First-principles data

tetragonal Ba2TiRuO6 (space group P4/mmm, tetragonal) | r2SCAN (remark: doubtful) | volume: 12.8 A^3/atom
monoclinic Al4P3As (space group Cm, monoclinic) | PW91 (remark: doubtful: it includes the strain energy of another functional's geometry) | formation energy: -0.64 eV atom⁻¹
rhombohedral Zn5SSe2Te2 (space group R3m, rhombohedral), -1.2% [11-20] uniaxial strain | PBE | lattice constant a: 4.150 Å | unit cell dimension c: 50.87 Å | D_calc: 5.111 g/cm^3 | mean NN distance: 2.479 Å | shortest Te nearest-neighbour distance: 2.598 Å | d_max from Te to its first coordination shell: 2.667 Å
rhombohedral Sc3GaO6 (space group R3, rhombohedral), under 12 GPa pressure | LDA | change in cell volume: -5.183 %
monoclinic MoW3S6Se2 (space group Cm, monoclinic), -0.8% [001] uniaxial strain | PBE+D3(BJ) | d_max from S to its first coordination shell: 2.414 Å | mean transverse strain ε_trans: 0.137 %
cubic Er (elemental erbium) (space group Fm-3m, cubic) | r2SCAN+D4 | calculated energy gap: 0.00 eV [lab value: Er (hcp): band gap = 0 eV (metallic, no gap)]
orthorhombic MgCdZn2O4 (space group Amm2, orthorhombic), -0.8% [010] uniaxial strain | r2SCAN | calculated energy gap: 1.15 eV
orthorhombic Ga3P2As (space group Imm2, orthorhombic) | HSE06@PBE | calculated energy gap: 1.85 eV